{"formula": "rhombohedral V3WTi4C4", "sg": "R3m", "xc": "GGA-PBEsol", "lowest q = 0 optical phonon frequency ν_opt (minus sign if imaginary) [1/cm]": 143.8}
{"formula": "tetragonal IrScSi3", "sg": "I4mm", "xc": "r²SCAN", "lowest q = 0 optical phonon frequency ν_opt (minus sign if imaginary) [1/cm]": 92.20}
{"formula": "hexagonal BiAgPb", "sg": "P6_3mc", "xc": "HSE", "lowest q = 0 optical phonon frequency ν_opt (minus sign if imaginary) [1/cm]": 31.67}
{"formula": "orthorhombic CuNa2RbO2", "sg": "Pnnm", "xc": "r²SCAN", "lowest q = 0 optical phonon frequency ν_opt (minus sign if imaginary) [1/cm]": 45.04}
{"formula": "Nb6RhGa", "sg": "Pm-3", "xc": "PET-OMat-S (machine-learned potential)", "lowest q = 0 optical phonon frequency ν_opt (minus sign if imaginary) [1/cm]": 112.7}
{"formula": "rhombohedral RhAlF6", "sg": "R-3", "case": "+3% uniaxial strain along [1-100], other dimensions held", "xc": "r²SCAN", "lowest q = 0 optical phonon frequency ν_opt (minus sign if imaginary) [1/cm]": 155.2, "direction-averaged optical dielectric constant": 2.657, "mean long-wavelength refractive index": 1.630}
{"formula": "PdAg5", "sg": "Cmmm", "xc": "HSE", "lowest q = 0 optical phonon frequency ν_opt (minus sign if imaginary) [1/cm]": 96.38}
{"formula": "trigonal B2Al4AsSb5", "sg": "P3m1", "xc": "GGA-PBEsol", "lowest q = 0 optical phonon frequency ν_opt (minus sign if imaginary) [1/cm]": 31.79}
{"formula": "tetragonal Y2SiMoO8", "sg": "I-4", "xc": "CHGNet 0.3.0+D3(BJ) (machine-learned potential)", "lowest q = 0 optical phonon frequency ν_opt (minus sign if imaginary) [1/cm]": 100.5}
{"formula": "rhombohedral Lu2TeS", "sg": "R3m", "xc": "GGA-PBEsol", "lowest q = 0 optical phonon frequency ν_opt (minus sign if imaginary) [1/cm]": 104.8}
{"formula": "kesterite Ag2ZnGeS4", "sg": "I-4", "case": "on the lattice of Ag2ZnSiS4", "xc": "GGA-PBEsol", "lowest q = 0 optical phonon frequency ν_opt (minus sign if imaginary) [1/cm]": 19.10}
{"formula": "tetragonal In2BeSiN4", "sg": "I-42m", "xc": "GGA-PBEsol", "lowest q = 0 optical phonon frequency ν_opt (minus sign if imaginary) [1/cm]": 153.2, "direction-averaged optical dielectric constant": 6.327, "directionally averaged lattice thermal conductivity κ_L at 300 K [W/m·K]": 26.87, "lattice thermal conductivity perpendicular to the c axis at 300 K [W/m·K]": 25.52, "κ_L along the c axis at 300 K [W/m·K]": 29.59, "average lattice thermal conductivity of the isotopically pure crystal at 300 K [W/m·K]": 27.00}